Computed values

chromium tantalum carbide (CrTaC2) [#123], (110) surface, film 8.6 angstroms in thickness by v2-sregTM -> work function 4.0 eV
MgIn2Ga9 intermetallic [#123], neutral Ga-site vacancy (VGa) (site 1 of 4), calculated in a cell of 24 atoms by GGA-PBEsol -> mean outward shift of the defect site's first shell of neighbours -0.054 Å, largest shift of a host atom 0.373 Å
PdNiSn4 intermetallic [#123] by r2SCAN meta-GGA -> lattice constant a 4.480 Å, lattice constant c 6.429 Å, density 8.236 g/cm³, mean distance to the nearest neighbour 2.734 Å, mean distance from Ni to its 8 nearest neighbours 2.722 Å
CuAlTeS [#81] by GGA-PBEsol -> mean electron mass 0.15 m_e
Zr4MoIn3 intermetallic [#123], neutral Zr-on-Mo antisite defect (ZrMo), calculated in a cell of 32 atoms by r2SCAN meta-GGA -> density of states within about 0.4 eV of the Fermi level 0.653 states/eV per atom
BaLaO [P4/nmm], C substituting for O, 1 in 8 by HSE03 -> density of states within about 0.4 eV of the Fermi level 0.896 states/eV per atom
yttrium nickel antimonide (YNi4Sb2) [#136] by HSE06 hybrid DFT -> density of states within about 0.4 eV of the Fermi level 0.495 states/eV per atom
rubidium potassium iodide (Rb4KI5) [#71], neutral I-site vacancy (VI) (site 3 of 3), 30-atom simulation cell, with respect to the elemental phases by HSE06 hybrid DFT -> defect formation energy 3.8 eV
barium copper silver oxide (Ba2Cu3AgO4) [#12] by GGA-PBEsol -> volume 17 Å³/atom
BaPtGe3 [I4mm], Pd substituting for Pt, 1 in 5 by HSE06 hybrid DFT -> density of states within about 0.4 eV of the Fermi level 0.288 states/eV per atom
zirconium tantalum carbide (Zr4Ta2C5) [#12], (010) surface, film 9.7 angstroms in thickness by r2SCAN+D3(BJ)-ATM -> surface energy 4.2 J/m2
Ti3MoIr intermetallic [#63], (001) surface, film 6.6 angstroms in thickness by GGA-PBEsol -> density of states within about 0.2 eV of the Fermi level 0.914 states/eV per atom
Ni4CuAl5 intermetallic [#123], (110) surface, film 8.2 angstroms in thickness by optB88-vdW (remark: doubtful: it includes the strain energy of another functional's geometry) -> surface energy 1.6 J/m2
V3Co13 [Amm2], neutral H interstitial, 32-atom cell, V-rich by GGA-PBEsol (remark: doubtful) -> defect formation energy -0.2 eV
IrRh3 intermetallic [#221], (111) surface, film 10.9 angstroms in thickness by DFT-LDA (remark: doubtful: it includes the strain energy of another functional's geometry) -> surface energy 2.7 J/m2
zirconium palladium platinum germanide (Zr2PdPtGe2) [#26] by r2SCAN meta-GGA -> mean distance from Pd to its 12 nearest neighbours 2.883 Å
potassium cadmium lead oxide (K2CdPbO4) [#10], neutral Xe in an interstitial position (Xe_i), 32-atom simulation cell, with respect to the elemental phases by GGA-PBEsol -> defect formation energy 5.0 eV
Nb2Zn3Ga intermetallic [#166], Zr on the Nb site (ZrNb), 1 out of 8 by MS1 (remark: doubtful: it includes the strain energy of another functional's geometry) -> substitution energy -0.4 eV
ZrCr2Al4 intermetallic [#139] by GGA-PBEsol -> bulk modulus 147 GPa
Rh4Ni intermetallic [#87] by GGA-PBEsol -> density of states within about 0.2 eV of the Fermi level 1.479 states/eV per atom, shear modulus (Hill average) 147.8 GPa, Young's modulus (Hill average) 377.6 GPa, elastic constant C11 449.0 GPa, elastic constant C12 186.5 GPa, elastic constant C13 213.8 GPa
hafnium titanium tin sulfide (HfTiSnS6), neutral Ti-site vacancy (VTi) in a sheet, calculated in a cell of 36 atoms by HISS+SOC -> ionization energy 7.3 eV
C54 TiSi2, W on the Si site (WSi), 1 out of 24 by HSE06 hybrid DFT -> density of states within about 0.4 eV of the Fermi level 0.321 states/eV per atom
cadmium zinc sulfide (CdZnS2) [#8], (010) surface, film 9.8 angstroms in thickness by HSE06 hybrid DFT -> surface energy 0.4 J/m2
lithium zinc silicide (Li2ZnSi) [#164], Ga on the Zn site (GaZn), 1 out of 18 by PET-MAD-S 1.6 (machine-learned potential) -> substitution energy 0.1 eV
SbSnPS6 [#146], Pb on the Sb site (PbSb), 1 out of 4 by r2SCAN meta-GGA -> lattice constant a 6.279 Å, lattice constant c 17.32 Å, mean distance from the doped site to its 6 nearest neighbours 2.884 Å, change in volume per atom 0.465 %
Ba3AsPO2Se6 [#156] by vdW-DF-C09 -> volume 28 Å³/atom
strontium tin oxide (Sr2SnO4) [#138], Mo on the Sn site (MoSn), 1 out of 4 by EV93 -> net spin moment of the cell 2.006 μB
Zr2BN [#63], (001) surface, film 6.4 angstroms in thickness by r2SCAN meta-GGA -> surface energy 2.6 J/m2
lanthanum chromium arsenide (LaCrAs2) [#166], (11-20) surface, film 8.0 angstroms in thickness by r2SCAN meta-GGA -> work function 3.7 eV
tantalum tungsten molybdenum sulfide (TaWMo2S8) [#6], neutral Mo-on-S antisite defect (MoS) (site 5 of 8), calculated in a cell of 24 atoms by r2SCAN+rVV10 -> density of states within about 0.4 eV of the Fermi level 0.254 states/eV per atom
Nb4SnC2P [P-6m2] by HSE06 hybrid DFT (remark: doubtful: it includes the strain energy of another functional's geometry) -> energy of formation -0.8 eV/atom
Zr2RuGa8 intermetallic [#123], Cd on the Ga site (CdGa) (site 2 of 3), 1 out of 32 by HSE06 hybrid DFT (remark: doubtful: it includes the strain energy of another functional's geometry) -> substitution energy 0.2 eV